With DFT (PBEsol), we obtain for orthorhombic Co3Fe2Mn2 [No. 44] (remark: doubtful) a lattice constant a of 2.433 Å, a b lattice parameter of 3.463 Å, a lattice constant c of 17.04 Å, a ρ of 9.213 g/cc, a mean NN distance of 2.409 Å and a shortest interatomic distance d_min of 2.383 Å.
Calculations on tetragonal Cr15Sb [No. 141] (dopants far apart) with MS0 (remark: doubtful: it includes the strain energy of another functional's geometry) yield a pair association energy (negative favors association) of 0.430 eV.
Calculations on a Nb substitutional on Ta in tetragonal TaHfN [No. 129] (substituted fraction x = 1/8) with r2SCAN meta-GGA yield a density of states within about 0.4 eV of the Fermi energy of 0.421 states/eV per atom.
With vdW-DF2, we obtain for a Re substitutional on In in corundum-type indium(III) sulfide (substituted fraction x = 1/12) a calculated E_gap (HOMO-LUMO) of 0.000 eV.
With DFT (PBEsol), we obtain for the (1 1 0) tetragonal Ag4NiSc5 surface [No. 123] (thickness t = 9.3 Å) an electron work function of 3.53 eV.
Calculations on orthorhombic samarium oxyfluoride [No. 62] with DFT (PBEsol) yield a V/N of 12.9 Å³ per atom.
With r2SCAN meta-GGA, we obtain for a neutral Ti interstitial in ZrTiSb2 [P21] (32-atom cell) a maximum host-atom displacement of 0.598 Å.
With WC+SOC, we obtain for the (11-20) hexagonal HfTe surface [No. 187] (thickness t = 7.4 Å) an electron affinity of 3.71 eV.